## tetragonal CoNb4Si (211) surface (space group P4/mcc)
r²SCAN results
remark: on (211), next to Nb
E_a(CH4* dissociation, r2SCAN): 0.59 eV
CH4 dissociation barrier starting from the gas-phase molecule at the r2SCAN level: 0.223 eV
DFT-r2SCAN energy of side-by-side CH4 dissociation products: -0.63 eV
r2SCAN saddle-point energy for CH4 dissociation: 0.22 eV

## orthorhombic CuLa3Ge3 (001) surface (space group Imm2)
r²SCAN results
remark: on the first side of (001), C next to La, H to Ge and La
E_a(CH4* dissociation, r2SCAN): 1.09 eV
CH4 dissociation barrier starting from the gas-phase molecule at the r2SCAN level: 0.993 eV
DFT-r2SCAN energy of side-by-side CH4 dissociation products: 0.36 eV
r2SCAN saddle-point energy for CH4 dissociation: 0.99 eV

## Th6Mn23-type Y6Fe23 (space group Fm-3m), (100) surface
r²SCAN results
remark: on the Fe side of (100), C next to Fe, H to Fe and Y
E_a(CH4* dissociation, r2SCAN): 1.12 eV
CH4 dissociation barrier starting from the gas-phase molecule at the r2SCAN level: 0.899 eV
r2SCAN saddle-point energy for CH4 dissociation: 0.90 eV

## rhombohedral Ni7Fe2Tb3 (0001) surface (space group R-3m)
r²SCAN results
remark: on (0001), C next to Ni and Tb, H to Ni
E_a(CH4* dissociation, r2SCAN): 0.37 eV
CH4 dissociation barrier starting from the gas-phase molecule at the r2SCAN level: 0.215 eV
r2SCAN saddle-point energy for CH4 dissociation: 0.21 eV